Calculated properties

compound; symmetry; functional; result
HfRhPd2; P4/mmm; r2SCAN; "principal EFG component Vzz at the Hf site 2.46 ×10²¹ V/m²; η of the EFG at Hf 0.00; modulus of the hafnium nuclear quadrupole coupling e²Qq/h 201 MHz; highest nuclear quadrupole resonance frequency of hafnium 43.0 MHz; principal EFG component Vzz at the Rh site -5.38 ×10²¹ V/m²; η of the EFG at Rh 0.00"
BaNbRhAs2; I-4m2; r2SCAN; "principal EFG component Vzz at the Ba site -8.76 ×10²¹ V/m²; η of the EFG at Ba 0.00; modulus of the barium nuclear quadrupole coupling e²Qq/h 50.0 MHz; highest nuclear quadrupole resonance frequency of barium 25.0 MHz; principal EFG component Vzz at the Nb site 7.15 ×10²¹ V/m²; η of the EFG at Nb 0.00"
NaBiSe2; R-3m; r2SCAN+rVV10; "principal EFG component Vzz at the Na site -0.093 ×10²¹ V/m²; η of the EFG at Na 0.00; modulus of the sodium nuclear quadrupole coupling e²Qq/h 0.233 MHz; highest nuclear quadrupole resonance frequency of sodium 0.117 MHz; principal EFG component Vzz at the Bi site 2.39 ×10²¹ V/m²; η of the EFG at Bi 0.00"
Ba3CaRu2O9; P-3m1; r2SCAN; "principal EFG component Vzz at the Ca site -0.70 ×10²¹ V/m²; η of the EFG at Ca 0.00; modulus of the calcium nuclear quadrupole coupling e²Qq/h 0.693 MHz; highest nuclear quadrupole resonance frequency of calcium 0.149 MHz; principal EFG component Vzz at the Ru site -0.82 ×10²¹ V/m²; η of the EFG at Ru 0.00"
ScRhAl; Pnma; r2SCAN; "principal EFG component Vzz at the Sc site 1.41 ×10²¹ V/m²; η of the EFG at Sc 0.37; modulus of the scandium nuclear quadrupole coupling e²Qq/h 7.50 MHz; highest nuclear quadrupole resonance frequency of scandium 1.58 MHz; principal EFG component Vzz at the Rh site 9.32 ×10²¹ V/m²; η of the EFG at Rh 0.28"
KHgPS4; P2_1/m; r2SCAN+rVV10; "principal EFG component Vzz at the K site 0.80 ×10²¹ V/m²; η of the EFG at K 0.54; modulus of the potassium nuclear quadrupole coupling e²Qq/h 1.17 MHz; highest nuclear quadrupole resonance frequency of potassium 0.611 MHz; principal EFG component Vzz at the P site -1.70 ×10²¹ V/m²; η of the EFG at P 0.20"
C7H11NO5; P-1; r2SCAN+rVV10; "principal EFG component Vzz at the N site -1.84 ×10²¹ V/m²; η of the EFG at N 0.18; modulus of the nitrogen nuclear quadrupole coupling e²Qq/h 0.909 MHz; highest nuclear quadrupole resonance frequency of nitrogen 0.722 MHz"
YRh4Sn; F-43m; r2SCAN; "principal EFG component Vzz at the Y site 0.00 ×10²¹ V/m²; principal EFG component Vzz at the Rh site -1.61 ×10²¹ V/m²; η of the EFG at Rh 0.00; principal EFG component Vzz at the Sn site 0.00 ×10²¹ V/m²"
ScZr14Ta; Amm2; r2SCAN; "principal EFG component Vzz at the Sc site -0.89 ×10²¹ V/m²; η of the EFG at Sc 0.19; modulus of the scandium nuclear quadrupole coupling e²Qq/h 4.75 MHz; highest nuclear quadrupole resonance frequency of scandium 1.01 MHz; principal EFG component Vzz at the Ta site -6.24 ×10²¹ V/m²; η of the EFG at Ta 0.63"
La2YBi2; P4/mbm; r2SCAN+rVV10; "principal EFG component Vzz at the La site 4.39 ×10²¹ V/m²; η of the EFG at La 0.43; modulus of the lanthanum nuclear quadrupole coupling e²Qq/h 21.9 MHz; highest nuclear quadrupole resonance frequency of lanthanum 4.60 MHz; principal EFG component Vzz at the Y site -0.84 ×10²¹ V/m²; η of the EFG at Y 0.17"
KLaTe2; R-3m; r2SCAN+rVV10; "principal EFG component Vzz at the K site -0.58 ×10²¹ V/m²; η of the EFG at K 0.00; modulus of the potassium nuclear quadrupole coupling e²Qq/h 0.849 MHz; highest nuclear quadrupole resonance frequency of potassium 0.424 MHz; principal EFG component Vzz at the La site 1.68 ×10²¹ V/m²; η of the EFG at La 0.00"
SrAg4In8; I4/mmm; r2SCAN; "principal EFG component Vzz at the Sr site 0.36 ×10²¹ V/m²; η of the EFG at Sr 0.00; modulus of the strontium nuclear quadrupole coupling e²Qq/h 2.63 MHz; highest nuclear quadrupole resonance frequency of strontium 0.438 MHz; principal EFG component Vzz at the Ag site -1.44 ×10²¹ V/m²; η of the EFG at Ag 0.12"
Sr7Pd2Ag2; Imm2; r2SCAN; "principal EFG component Vzz at the Pd site 3.87 ×10²¹ V/m²; η of the EFG at Pd 0.76; modulus of the palladium nuclear quadrupole coupling e²Qq/h 61.8 MHz; highest nuclear quadrupole resonance frequency of palladium 17.0 MHz"
SrScB12; P4/mmm; r2SCAN; "principal EFG component Vzz at the Sr site 0.22 ×10²¹ V/m²; η of the EFG at Sr 0.00; modulus of the strontium nuclear quadrupole coupling e²Qq/h 1.60 MHz; highest nuclear quadrupole resonance frequency of strontium 0.267 MHz; principal EFG component Vzz at the Sc site -0.07 ×10²¹ V/m²; η of the EFG at Sc 0.00"
CuTe2Br; P2_1/c; r2SCAN+rVV10; "principal EFG component Vzz at the Cu site 2.03 ×10²¹ V/m²; η of the EFG at Cu 0.37; modulus of the copper nuclear quadrupole coupling e²Qq/h 10.8 MHz; highest nuclear quadrupole resonance frequency of copper 5.51 MHz; principal EFG component Vzz at the Br site 11.4 ×10²¹ V/m²; η of the EFG at Br 1"
Sr3Cu2Sn7; Cmmm; r2SCAN; "principal EFG component Vzz at the Cu site -0.78 ×10²¹ V/m²; η of the EFG at Cu 0.51; modulus of the copper nuclear quadrupole coupling e²Qq/h 4.17 MHz; highest nuclear quadrupole resonance frequency of copper 2.17 MHz"
Ba2AgZn6Ga; C2/m; r2SCAN; "principal EFG component Vzz at the Ga site 3.29 ×10²¹ V/m²; η of the EFG at Ga 0.41; modulus of the gallium nuclear quadrupole coupling e²Qq/h 13.6 MHz; highest nuclear quadrupole resonance frequency of gallium 6.99 MHz"
CsTl2BiBr6; R3; r2SCAN+rVV10; "principal EFG component Vzz at the Cs site 6.02 ×10²¹ V/m²; η of the EFG at Cs 0.00; modulus of the cesium nuclear quadrupole coupling e²Qq/h 0.499 MHz; highest nuclear quadrupole resonance frequency of cesium 0.107 MHz; principal EFG component Vzz at the Bi site -1.08 ×10²¹ V/m²; η of the EFG at Bi 0.00"
Zr6MoRh; I4/mmm; r2SCAN; "principal EFG component Vzz at the Mo site -2.91 ×10²¹ V/m²; η of the EFG at Mo 0.00; modulus of the molybdenum nuclear quadrupole coupling e²Qq/h 1.55 MHz; highest nuclear quadrupole resonance frequency of molybdenum 0.464 MHz; principal EFG component Vzz at the Rh site 4.77 ×10²¹ V/m²; η of the EFG at Rh 0.00"
Cs2RbTl3I6; C2/m; r2SCAN+rVV10; "principal EFG component Vzz at the Cs site -2.34 ×10²¹ V/m²; η of the EFG at Cs 0.27; modulus of the cesium nuclear quadrupole coupling e²Qq/h 0.194 MHz; highest nuclear quadrupole resonance frequency of cesium 0.041 MHz; principal EFG component Vzz at the Rb site -1.36 ×10²¹ V/m²; η of the EFG at Rb 0.23"
Ba3Mn2O8; R-3m; r2SCAN+U; "principal EFG component Vzz at the Mn site 0.67 ×10²¹ V/m²; η of the EFG at Mn 0.00; modulus of the manganese nuclear quadrupole coupling e²Qq/h 5.36 MHz; highest nuclear quadrupole resonance frequency of manganese 1.61 MHz"
Ba2CuWO6; I4/mmm; r2SCAN; "principal EFG component Vzz at the Ba site 0.46 ×10²¹ V/m²; η of the EFG at Ba 0.00; modulus of the barium nuclear quadrupole coupling e²Qq/h 2.65 MHz; highest nuclear quadrupole resonance frequency of barium 1.32 MHz; principal EFG component Vzz at the Cu site -15.8 ×10²¹ V/m²; η of the EFG at Cu 0.00"
ScNiRhSi2; I-4m2; r2SCAN; "principal EFG component Vzz at the Sc site 0.22 ×10²¹ V/m²; η of the EFG at Sc 0.00; modulus of the scandium nuclear quadrupole coupling e²Qq/h 1.17 MHz; highest nuclear quadrupole resonance frequency of scandium 0.251 MHz; principal EFG component Vzz at the Ni site 0.57 ×10²¹ V/m²; η of the EFG at Ni 0.00"
PdBiSb; Pmn2_1; r2SCAN+rVV10; "principal EFG component Vzz at the Pd site -0.73 ×10²¹ V/m²; η of the EFG at Pd 0.06; modulus of the palladium nuclear quadrupole coupling e²Qq/h 11.6 MHz; highest nuclear quadrupole resonance frequency of palladium 3.49 MHz; principal EFG component Vzz at the Bi site 15.3 ×10²¹ V/m²; η of the EFG at Bi 0.32"